Simulation summary

* hafnium adatom on free-standing single-layer 1T-SnS$_{2}$: dielectric-dependent range-separated hybrid r2SCAN (remark: the adatom has sunk in, nearly as a split interstitial; such values missed their lab check) trap level E$_{t}$ − E$_{v}$ (2+/+) 1.90 eV, trap depth E$_{c}$ − E$_{t}$ (2+/+) 1.68 eV, position of the +2/+1 defect transition level relative to E$_{vac}$ -6.12 eV
* SiHCl$_{3}$ adsorbed on Si-terminated tetragonal MoSi$_{2}$(112) precovered with 4.0 PF$_{3}$ per nm², simulation cell of 1.24 nm² in the surface plane: rev-vdW-DF2 (remark: an adsorbed state may be short-lived; the layer has a lower arrangement that the search missed; the search may have missed a lower arrangement of the layer) net adsorbate charge (Bader partitioning of the electron density) 0.01 e, work function shift upon adsorption 0.09 eV, wavenumber of the stiffest harmonic adsorbate mode 2248 cm⁻¹
* CaMgSi$_{2}$O$_{6}$ glass, reaction Mg-O + HF → Mg-F + H-O of one molecule with one Mg-O bond, at one 1.9 Å bond selected for a low transition-state energy, attacked Mg coordinated by 4 O, leaving O by 1 Si and 1 Mg, Mg–O–Si angle 141°: PBE0-D3(BJ) on r2SCAN+rVV10 geometries (remark: a learned potential made the glass) calculated Γ-point band gap of the cell before the molecule is introduced 6.69 eV
* cubic BAs in F-43m, vacancy of As, net spin 0 μB at charge +1 and 1 μB at charge 0: r²SCAN (remark: the same atoms are lower as another defect; this method missed its lab check) trap level E$_{t}$ − E$_{v}$ (+/0) 0.50 eV, trap depth E$_{c}$ − E$_{t}$ (+/0) 0.88 eV
* wurtzite GaN in P63mc, B on Ga's site next to Mn on Ga's site, charge 0, C1 symmetry, local vibrational mode: the 9th highest of 9, in a phonon gap: r²SCAN squared amplitude of the normalised mass-weighted eigenvector on one N atom at a distance of 1.62 Å from the defect B 0.30, modal KE fraction (nearby N, higher value of 2) 0.16, fraction of the mode's kinetic energy localized on the defect's B atom 0.12, squared amplitude of the normalized mass-weighted eigenvector on a nearby N atom (smaller value of 2 such atoms) 0.07, squared amplitude of the normalised mass-weighted eigenvector on one N atom at a distance of 1.67 Å from the defect B 0.06, squared amplitude of the normalised mass-weighted eigenvector on one N atom at a distance of 1.66 Å from the defect B 0.03
* clean Ru(0001) surface, band of the symmetric C-H stretch of CH2 bonded to C and three Ru (one mode per cell) at the reacting site after the step ZnEt* → Zn* + Et* (earlier: ZnEt2 dissociates at its bond to Et), lateral cell size 1.0 nm²: r2SCAN+rVV10 (remark: such values missed their lab check in r2SCAN+rVV10; the product may have lower forms) ω$_{harm}$ 2380 cm⁻¹, harmonic frequency ω of the deuterated analog (D for H) 1728 cm⁻¹
* gaseous HfFCl3, name: trichlorofluorohafnium: binary-encounter-Bethe (BEB) theory on G0W0 levels//ωB97X-D3(BJ) (remark: not checked against measurements) peak electron-impact TICS 14.5 Å², electron energy at the peak of the ionisation cross section 75 eV
* m-ZrO$_{2}$, Al$_{\mathrm{Zr}}$–Ta$_{\mathrm{Zr}}$ center, charge +1, spin 1/2, about C1 symmetry, nucleus: O with 1 Al at 1.85 Å and 2 Zr at 2.05 to 2.17 Å, 2.67 Å from the atom with the most spin: DD-PBE0 on HSE06 geometries (remark: a lower, rearranged state exists) a$_{iso}$(¹⁷O) -7.07 MHz, anisotropic part b of the ¹⁷O hyperfine interaction (A∥ = a$_{iso}$ + 2b) -7.23 MHz, oxygen-17 quadrupole coupling constant (QCC) -1.07 MHz, site spin magnetisation (Voronoi-cell integration) 0.041 electrons
* C in Fd-3m, Be on C's site next to O on C's site, charge -2, atom: Be with 1 O at 1.59 Å and 3 C at 1.64 to 1.65 Å, part of the defect: r2SCAN ΔSCF (remark: such values missed their lab check, which had only other elements; one k-point can split like atoms by about 0.3 eV; functionals differ on Be's initial-state shifts) initial-state component of the Be 1s XPS chemical shift, referenced to beryllium substituting for carbon in the -2 charge state 1.48 eV, final-state screening term in ΔE$_{B}$(Be 1s) relative to Be_C(q = -2) 0.23 eV
* AlAs in No. 216, O_As substitutional defect at a 30° Shockley partial with As core, Burgers vector 1/6⟨112⟩, line along ⟨110⟩, glide plane (111), core structure: glide set, with its core atoms paired along the line, one defect per 16.1 Å of line: r²SCAN (remark: not checked against measurements) (+1/0) transition level above the bulk valence band maximum for the defect in bulk material 1.14 eV, (0/-1) transition level above the bulk valence band maximum for the defect in bulk material 1.29 eV
* indium gallium oxide (amorphous, 1 In per 1 Ga), Ga atom (neighbours O at 1.82, 1.83, 1.86 and 1.87 Å; nearest metal Ga at 3.16 Å; 3.92 Å from the defect) at an O vacancy holding one H (charge 0; as H on metal; the missing O was bonded to 3 In and 1 Ga; nearest metals Ga at 1.7 Å, In at 2.2 Å, In at 2.7 Å, In at 2.8 Å and Ga at 3.5 Å): r²SCAN (remark: not checked against measurements; a learned potential made the glass; this method's Ga and In couplings were 30 to 70% too small in two measured radicals; the isotropic part lacks core polarization; this form is never the stable one in HSE06) ⁶⁹Ga Fermi-contact hyperfine constant 109 MHz, smallest-magnitude principal value of the ⁶⁹Ga hyperfine tensor 105 MHz, ⁶⁹Ga HFC tensor principal value of intermediate magnitude 105 MHz, gallium-69 principal hyperfine parameter A of largest magnitude 118 MHz
* Gd-substituted wurtzite GaN (33.3% cation-site substitution), (0001)-oriented film at +3% epitaxial strain, biaxial, one Ga$_{32}$Gd$_{16}$N$_{48}$ special quasirandom structure, uniform switching through the hexagonal layered (h-BN-type) phase: GGA-PBEsol (remark: the same calculation in r2SCAN+rVV10 missed its lab check; real films switch at far lower fields) E$_{c}$ (intrinsic, max. path slope, forward) 21.3 MV/cm, backward-switching intrinsic E$_{c}$, from the steepest gradient of the energy–polarization path 21.5 MV/cm